crystal	system	functional	remark	result
Ge(100)-(2×1), with one OH and one H on each dimer, and every OH on the same side of the row	O atom (in C9H21O3Ti; bonded to C and Ti; one of 3 alike) of the adsorbed product of the step O-H* + Ti(OiPr)4 → O-Ti(OiPr)3* + iPrOH, coverage 0.78 per nm²	PBEsol ΔSCF on r2SCAN+rVV10 geometries	its lab check passed, but had no case like this; the product may have lower forms	O 1s BE (vs. E_vac of the adsorbate-free surface, one-point calibration to experiment) 535.91 eV
α-cristobalite SiO2(101) surface with 4.9 single silanol groups per nm²	surface O atom (bonded to Si, and to Si of the adsorbate; 0.3 Å below the adsorbate-free surface's top heavy atom) beside the adsorbed product of the step O-SiMe(OMe)2* + O3 → O-Si(OMe)2(OOOMe)* (earlier: SiMe(OMe)3 binds at O-H and loses OMe as MeOH), adsorbed at an areal density of 0.61/nm²	HSE06 ΔSCF on r2SCAN+rVV10 geometries	its lab check passed, but had no case like this; the product may have lower forms	O 1s BE (vs. E_vac of the adsorbate-free surface, one-point calibration to experiment) 538.27 eV; oxygen 1s core-electron binding energy shift (ΔCEBE) from the same level in the substrate 0.31 eV
hydroxylated wurtzite ZnO(0001), with 5.6 bridging OH per nm²	surface O atom (bonded to H and Zn, and to In of the adsorbate; 0.4 Å above the adsorbate-free surface's top heavy atom) beside the adsorbed product of the step O-H* + O-InMe2* → (O)2InMe* + CH4 (earlier: InMe3 binds at O-H and loses Me as CH4), coverage 0.92 per nm²	r2SCAN ΔSCF on r2SCAN+rVV10 geometries	its lab check passed, but had no case like this; the slab has an unscreened polarization field; the slab's own field lowers the top's lines by roughly 0.2 eV against the substrate's; the product may have lower forms	O 1s BE (vs. E_vac of the adsorbate-free surface, one-point calibration to experiment) 534.58 eV; oxygen 1s core-electron binding energy shift (ΔCEBE) from the same level in the substrate 1.31 eV; O 1s core-level shift excluding final-state screening, relative to the same line of the substrate 0.42 eV
Ir(111) surface with a 1/4 ML (2×2) oxygen overlayer in fcc hollow sites	surface O atom (bonded to Ir, and to Ta of the adsorbate; 0.7 Å above the adsorbate-free surface's top heavy atom) beside intact adsorbed TaF5, adsorbed at an areal density of 0.98/nm²	PBEsol ΔSCF on r2SCAN+rVV10 geometries	its lab check passed, but had no case like this; a bond of the surface opens	binding energy of the O 1s photoemission line (zero at the Fermi level, calibrated using one measured line) 529.43 eV
amorphous HfO2 surface at a coverage of 6.7 OH per nm²	surface O atom (bonded to H and Hf, and to Ta of the adsorbate; donating an H bond to O; 1.7 Å below the adsorbate-free surface's top heavy atom) beside the adsorbed product of the step O-H* + TaCl5 → O-TaCl4* + HCl, adsorbed at an areal density of 0.84/nm²	r2SCAN ΔSCF on r2SCAN+rVV10 geometries	its lab check passed, but had no case like this; one small patch, and a learned potential made the glass; the product may have lower forms	O 1s BE (vs. E_vac of the adsorbate-free surface, one-point calibration to experiment) 536.40 eV; oxygen 1s core-electron binding energy shift (ΔCEBE) from the same level in the substrate 2.05 eV; O 1s core-level shift excluding final-state screening, relative to the same line of the substrate 1.27 eV; final-state contribution to the O 1s core-level shift relative to the substrate peak 0.78 eV
clean α-Al2O3(0001) slab	surface O atom (bonded to 3 Al, and to Sn of the adsorbate; 0.1 Å below the adsorbate-free surface's top heavy atom; one of 2 alike) beside intact adsorbed SnCl4, adsorbed at an areal density of 0.73/nm²	r2SCAN ΔSCF on r2SCAN+rVV10 geometries	its lab check passed, but had no case like this; partly dissociated, with a bond stretched by over 18%; at best metastable, as a reacted form is lower	O 1s BE (vs. E_vac of the adsorbate-free surface, one-point calibration to experiment) 536.13 eV; oxygen 1s core-electron binding energy shift (ΔCEBE) from the same level in the substrate 0.79 eV; O 1s core-level shift excluding final-state screening, relative to the same line of the substrate 0.97 eV; final-state contribution to the O 1s core-level shift relative to the substrate peak -0.18 eV
bare anatase TiO2(101)	O atom (bonded to H and C; donating an H bond to O) of intact adsorbed CF3COOH, coverage 0.86 per nm²	HSE06 ΔSCF on r2SCAN+rVV10 geometries	its lab check passed, but had no case like this	O 1s BE (vs. E_vac of the adsorbate-free surface, one-point calibration to experiment) 539.15 eV; oxygen 1s core-electron binding energy shift (ΔCEBE) from the same level in the substrate 3.50 eV